Calculated properties

[r2SCAN+D3(BJ)] InSbSeTe2 in R-3m: mean atomic volume = 30 Å³ per atom
[DFT (r2SCAN)] AcTlI, Tl_I^{×} in a sheet, 24-atom cell: valence band maximum below the vacuum level = 3.9 eV
[DFT (r2SCAN)] CuAg3Ge4P4S4 in R3m: mean atomic volume = 21 Å³ per atom
[TASK] MgS2C2O6F6 in R-3: theoretical Eg = 9.6 eV
[HSEsol] Ti2RuPt5 in No. 55, Pt_Ru^{×}, 32-atom cell: electronic DOS in a window of about ±0.4 eV centered on the Fermi energy = 0.375 states/eV per atom
[DFT-PBEsol] AgSbS3 in No. 12: electronic DOS in a window of about ±0.4 eV centered on the Fermi energy = 0.394 states/eV per atom
[DFT (r2SCAN)] MgCdAgCu in No. 22: theoretical density = 7.588 g cm⁻³, average nearest-neighbor distance = 2.850 Å, mean interatomic distance between silver and its 12 nearest neighbouring atoms = 2.878 Å, mean interatomic distance between cadmium and its 12 nearest neighbouring atoms = 2.878 Å
[vdW-DF] GaSe2, sheet: valence band maximum below the vacuum level = 4.6 eV
[r2SCAN+SOC] HfCu8In3 in No. 156, V_In^{×} (next to 12 Cu and 4 In), 36-atom cell: electronic DOS in a window of about ±0.4 eV centered on the Fermi energy = 0.284 states/eV per atom
[hybrid DFT (HSE06)] Au2Al, (110)-oriented film, about 10 Å thick, with Cu for the outermost Au: theoretical Eg = 0.0 eV
[DFT (r2SCAN)] InGaAl2N4 in I-4, neutral In-on-Ga antisite, 32-atom cell: theoretical widest DOS gap near the Fermi level EF = 2.482 eV, theoretical energy separation between the highest filled and lowest empty states = 2.482 eV
[LAK] K3BiAs6Se12 in No. 147, V_K^{×} (12-fold site), 44-atom cell, from the pure elements (remark: doubtful: it includes the strain energy of another functional's geometry): defect formation enthalpy ΔHf = 3.7 eV
[hybrid DFT (HSE06)] Ti4GaC2As in P-6m2 (remark: doubtful: it includes the strain energy of another functional's geometry): formation enthalpy = -1.0 eV/atom
[DFT-PBEsol] ScZrRu2 in No. 225, Ru_Sc^{×}, 32-atom cell, from the pure elements: defect formation enthalpy ΔHf = 2.3 eV
[RPA@r2SCAN] ordered Zr0.5Ti1.5NbSb in No. 107: mixing energy relative to Ti2NbSb and Zr2NbSb in the P4/mmm structure = 29.09 meV/atom
[DFT (LDA)] NaPoSe2 in No. 141, (101) slab, 16.0 Å film (remark: doubtful): electronic DOS in a window of about ±0.2 eV centered on the Fermi energy = 0.318 states/eV per atom
[DFT-PBEsol] In4Ga2P5As in Cm, Ge substituting for P (site 2 of 5), 1 in 15: ΔE_sub = 1.5 eV
[rMS-RPBEl] TiTaC in No. 160, V_C^{×} (site 1 of 2), 24-atom cell, from the pure elements (remark: doubtful: it includes the strain energy of another functional's geometry): defect formation enthalpy ΔHf = 2.5 eV
[r2SCAN+SOC] Zn6SeTe5 in No. 25, Cd_Zn (site 1 of 4), 1 in 12 (remark: doubtful: it includes the strain energy of another functional's geometry): ΔE_sub = 0.1 eV
[DFT (r2SCAN)] CuSeO4 in No. 15, V_Se^{×}, 36-atom cell, from the pure elements: defect formation enthalpy ΔHf = 5.1 eV
[r2SCAN+rVV10] Co2HfSi2 in No. 139, Cu_Si, 1 in 10: ΔE_sub = 2.2 eV
[DFT (r2SCAN)] L12 FePd3 in No. 221, Zr_Pd, 1 in 24: electronic DOS in a window of about ±0.4 eV centered on the Fermi energy = 0.704 states/eV per atom, spin polarization near EF = -47.52 %, net spin magnetisation per cell = 33.37 Bohr magnetons, largest on-site spin moment = 3.596 Bohr magnetons
[DFT (r2SCAN)] Au8Ga3Sn2 in No. 12, (100) slab, 13.4 Å film: surface energy per unit area = 0.7 J/m^2
[DFT-PBEsol] Sr2Rh3Sb4 in Fmmm, (001) surface, 19.9 Å film: surface energy per unit area = 0.3 J/m^2